Calculated properties

1. 3C-SiC, interstitial chromium atom, at the global minimum of its migration energy profile: DFT (r2SCAN) (remark: not checked against measurements) isotropic principal value of the elastic dipole (positive if it expands the crystal) (charge +1, Fermi level at the valence band top) 18.1 eV
2. Cu, nickel substitutional: RPBE (remark: the same calculation in PBEsol missed its lab check) isotropic principal value of the elastic dipole (positive if it expands the crystal) -1.2 eV
3. CsCl-type RuAl, gold dopant on a ruthenium site: RPBE (remark: not checked against measurements) isotropic principal value of the elastic dipole (positive if it expands the crystal) 4.4 eV
4. Ag, palladium substitutional: DFT (r2SCAN) (remark: the same calculation in PBEsol missed its lab check) isotropic principal value of the elastic dipole (positive if it expands the crystal) -2.0 eV
5. diamond cubic Si in Fd-3m, interstitial Na, in the lowest form on its migration path: DFT-PBEsol (remark: the same calculation in r2SCAN missed its lab check) isotropic principal value of the elastic dipole (positive if it expands the crystal) (charge +1, Fermi level at the valence band top) 8.6 eV
6. NiSi2 in Fm-3m, Co on Ni's site: DFT (r2SCAN) (remark: not checked against measurements) isotropic principal value of the elastic dipole (positive if it expands the crystal) -3.5 eV
7. Rh in Fm-3m, interstitial B, in the lowest form on its migration path: DFT (r2SCAN) (remark: the same calculation in PBEsol missed its lab check) isotropic principal value of the elastic dipole (positive if it expands the crystal) 15.3 eV
8. AlAs, germanium dopant on an aluminum site, lowest-energy structure taken separately for each charge: hybrid DFT (HSE06) (remark: not checked against measurements) isotropic principal value of the elastic dipole (positive if it expands the crystal) (charge 0) 2.4 eV
9. L12 Al<sub>3</sub>Sc in Pm-3m, #221, zirconium dopant on a scandium site: DFT (r2SCAN) (remark: not checked against measurements) isotropic principal value of the elastic dipole (positive if it expands the crystal) -0.2 eV
10. diamond (C), antimony substitutional, lowest-energy structure taken separately for each charge: DFT (r2SCAN) isotropic principal value of the elastic dipole (positive if it expands the crystal) (charge +1, Fermi level at the valence band top) 48.6 eV
11. CsCl-type NiAl, cobalt dopant on a nickel site: DFT-PBEsol (remark: not checked against measurements) isotropic principal value of the elastic dipole (positive if it expands the crystal) -0.9 eV
12. cubic BAs in F-43m, Co on B's site, in its lowest form at each charge: DFT (r2SCAN) (remark: not checked against measurements) isotropic principal value of the elastic dipole (positive if it expands the crystal) (charge -1, Fermi level at the valence band top) 10.0 eV
13. GaP, interstitial fluorine atom, at the global minimum of its migration energy profile: DFT (r2SCAN) (remark: not checked against measurements) isotropic principal value of the elastic dipole (positive if it expands the crystal) (charge -1, Fermi level at the valence band top) 3.6 eV
14. InP, interstitial silicon atom, at the global minimum of its migration energy profile: DFT (r2SCAN) (remark: a rival form or path lies close; this method missed its lab check) isotropic principal value of the elastic dipole (positive if it expands the crystal) (charge +2, Fermi level at the valence band top) 9.3 eV
15. Ir, aluminum substitutional: RPBE (remark: the same calculation in PBEsol missed its lab check) isotropic principal value of the elastic dipole (positive if it expands the crystal) -1.2 eV
16. W, ruthenium substitutional: DFT-PBEsol (remark: this method missed its lab check) isotropic principal value of the elastic dipole (positive if it expands the crystal) -3.9 eV